DFT results

At the DFT (PBEsol) level, VNbO4 in I4_1md, tetragonal (spins ferromagnetic) shows a density of states within about 0.4 eV of the Fermi level of 0.404 states/eV per atom, a spin polarisation near the Fermi level of 80.78 % and a largest spin moment on one atom of 1.593 μB. According to PW91, Ta5NbN6 in Cm, monoclinic (-3% uniaxial strain along [010]) (remark: doubtful) has a density of states within about 0.4 eV of the Fermi level of 0.112 states/eV per atom. According to DFT (r2SCAN), ordered Hf1.5Zr0.5NbN3 in P3m1, trigonal (+2.4% biaxial strain in the (0001) plane) has a density of states within about 0.4 eV of the Fermi level of 0.382 states/eV per atom and a mean in-plane stress, positive in tension of 10.13 GPa. At the PBE+D3(BJ) level, Bi2Sr2MgCu2O8 in I4/mmm, tetragonal (at 4.5 GPa) (remark: doubtful) shows a density of states within about 0.4 eV of the Fermi level of 0.162 states/eV per atom.